When hydroxylated α-Al2O3(1-102), with 4.1 terminal OH and 4.1 bridging OH per nm², after adsorbing 4.9 HCl per nm² (1.22 nm² supercell) is calculated with r²SCAN+rVV10 (remark: the starting surface has a lower form), the mean Bader charge of added Cl bonded to 1 Al is -0.79 e and the d_Cl-Al (avg.), added Cl bound to 1 Al is 2.278 Å. We ran r²SCAN+rVV10 on O/Ir(111) with 5.2 O atoms nm⁻² adsorbed on the originally clean surface (0.76 nm² supercell) and found that its mean Bader atomic charge qB of added fcc-site O bonded to 3 neighboring Ir is -0.80 e and its average distance between an added O atom in an fcc hollow and its 3 bonded Ir neighbors is 2.040 Å. When initially bare ZrN(100) with 9.5 N per 100 Å² replaced by O (0.84 nm² supercell) is calculated with r²SCAN+rVV10, the mean Bader charge of added O bonded to 5 Zr is -1.50 e and the d_O-Zr (avg.), added O bound to 5 Zr is 2.347 Å.